Computed values

| compound | space group | method | result |
|---|---|---|---|
| CsYTiSe4 | P21/m, No. 11 | r2SCAN+rVV10 shifted to the HSE06 gap | refractive index at 589 nm (perpendicular to the ab plane) 2.53; refractive index at 589 nm (along b) 2.67; refractive index at 589 nm (along a) 2.73 |
| Na2AgAsO4 | Pmn21, No. 31 | r2SCAN shifted to the HSE06 gap | refractive index at 589 nm (along a) 1.74; refractive index at 589 nm (along b) 1.70; refractive index at 589 nm (along c) 1.71 |
| AgBiMo4O14 | I4, No. 79 | r2SCAN shifted to the HSE06 gap with spin–orbit coupling | refractive index at 589 nm (across c) 2.11; refractive index at 589 nm (along c) 2.14 |
| Ba2InAlO5 | P63/mmc, No. 194 | r2SCAN shifted to the HSE06 gap | refractive index at 589 nm (across c) 1.86; refractive index at 589 nm (along c) 1.91 |
| Cs3AgO2 | Pnnm, No. 58 | r2SCAN+rVV10 shifted to the HSE06 gap | refractive index at 589 nm (along a) 1.99; refractive index at 589 nm (along b) 2.02; refractive index at 589 nm (along c) 2.01 |
| LaAgMgFeO6 | Pc, No. 7 | r2SCAN+U shifted to the HSE06 gap | refractive index at 589 nm (at 53° from c) 3.07; refractive index at 589 nm (at 22° from a) 3.91; refractive index at 589 nm (along b) 4.41 |
| C20H14F2 | P21/c | r2SCAN+rVV10 shifted to the HSE06 gap | refractive index at 589 nm (along b) 1.83; refractive index at 589 nm (at 19° from a) 2.04; refractive index at 589 nm (at 29° from c) 2.33 |
| InCmSe2 | R-3m, No. 166 | r2SCAN+rVV10 shifted to the HSE06 gap | refractive index at 589 nm (across c) 3.50; refractive index at 589 nm (along c) 3.64 |
| VOCl3 | Pnma | r2SCAN+rVV10 shifted to the HSE06 gap | refractive index at 589 nm (along a) 1.94; refractive index at 589 nm (along b) 2.03; refractive index at 589 nm (along c) 2.02 |
| Rb3YNp2Se6 | C2/m, No. 12 | r2SCAN+rVV10 shifted to the HSE06 gap | refractive index at 589 nm (nearly perpendicular to the ab plane) 2.31; refractive index at 589 nm (at 5° from a) 2.70; refractive index at 589 nm (along b) 3.05 |
| PdAlF6 | P-1 | r2SCAN shifted to the HSE06 gap | refractive index at 589 nm (at 58° from b) 1.63; refractive index at 589 nm (at 35° from b) 1.74; refractive index at 589 nm (at 45° from c) 1.77 |
| Co3O2F4 | P-1 | r2SCAN+U shifted to the HSE06 gap | refractive index at 589 nm (at 43° from a) 1.77; refractive index at 589 nm (at 43° from b) 2.32; refractive index at 589 nm (at 44° from c) 2.90 |
| C36H38 | P-1, No. 2 | r2SCAN+rVV10 shifted to the HSE06 gap | refractive index at 589 nm (at 42° from b) 1.61; refractive index at 589 nm (at 40° from a) 1.78; refractive index at 589 nm (at 35° from c) 2.30 |
| C14H19NO4S | P21, No. 4 | r2SCAN+rVV10 shifted to the HSE06 gap | refractive index at 589 nm (at 27° from c) 1.67; refractive index at 589 nm (along b) 1.73; refractive index at 589 nm (at 23° from a) 1.77 |
| wolframite-type scandium niobate | - | r2SCAN shifted to the HSE06 gap | refractive index at 589 nm (along b) 2.15; refractive index at 589 nm (at 20° from c) 2.24; refractive index at 589 nm (at 21° from a) 2.26 |
| CHF2KO4S2 | P21/c | r2SCAN+rVV10 shifted to the HSE06 gap | refractive index at 589 nm (along b) 1.54; refractive index at 589 nm (at 17° from a) 1.62; refractive index at 589 nm (at 12° from c) 1.67 |